Simulation summary

* AlN, Mg–vacancy complex (Mg(Al)–V(N)), charge -1, spin 1/2, about Cs symmetry, nucleus: N with 4 Al at 1.88 to 1.90 Å, 1.9 Å from the atom with the most spin: PBEsol on HSE06 geometries isotropic hyperfine parameter A_iso of ¹⁴N 24.0 MHz, axial part b of the ¹⁴N hyperfine interaction (A∥ = a_iso + 2b) 2.16 MHz, ¹⁴N quadrupole coupling constant e²qQ/h -0.03 MHz, spin density integrated over the atom's Voronoi cell 0.051 electrons
* GaN, W interstitial (Wᵢ), charge +2, spin 1, about Cs symmetry, nucleus: N with 4 Ga at 1.99 to 2.00 Å and 1 W at 2.54 Å, 2.54 Å from the atom with the most spin: hybrid DFT (HSE06) isotropic hyperfine parameter A_iso of ¹⁴N 13.8 MHz, axial part b of the ¹⁴N hyperfine interaction (A∥ = a_iso + 2b) 0.96 MHz, ¹⁴N quadrupole coupling constant e²qQ/h 0.30 MHz, ηQ 0.24, spin density integrated over the atom's Voronoi cell 0.070 electrons, s-orbital spin population in the atom's PAW sphere 0.009 electrons
* BN (space group F-43m), O on N's site next to a vacancy of B, charge +1, spin 3/2, about C3v symmetry, nucleus: N with 4 B at 1.57 Å, 2.41 Å from the atom with the most spin, mean of 3 alike: PBEsol on HSE06 geometries (remark: a state with opposed spins is lower; not HSE06's ground state) isotropic hyperfine parameter A_iso of ¹⁴N 2.16 MHz, axial part b of the ¹⁴N hyperfine interaction (A∥ = a_iso + 2b) 1.15 MHz, ¹⁴N quadrupole coupling constant e²qQ/h 0.27 MHz, spin density integrated over the atom's Voronoi cell 0.058 electrons